Calculated properties

With r2SCAN+rVV10, we obtain for an YCuS₂(100)/Si(111) stack, coincidence cell 4 a shortest distance across the interface of 2.19 Å.
With r2SCAN+rVV10, we obtain for P6/mmm YSi2(10-10) on F-43m GaAs(110), fit 4 (remark: this method failed a lab check: work of separation) a W_sep of 0.813 J/m^2.
With r2SCAN+rVV10 with HSE06 band edges, we obtain for 1L-MoTe₂/1L-HfS₃ a ΔEc (top layer relative to the bottom layer) of 0.882 eV.
With r2SCAN+rVV10, we obtain for Pnma TiSi(110) on Pnma YAlO3(100) a shortest distance across the interface of 1.91 Å and an interfacial dipole shift of 0.685 eV.